DFT results

rhombohedral BiFeO3 in R3c, +1.2% biaxial strain in the (0001) plane by GGA-PBEsol -> magnetic moment 0.00 μB/atom [expt.: BiFeO3 (perovskite): saturation moment per atom 0.01 μB (in a saturating field, 5 K, weak ferromagnetism of canted antiferromagnet, epitaxial film, SQUID magnetometry)]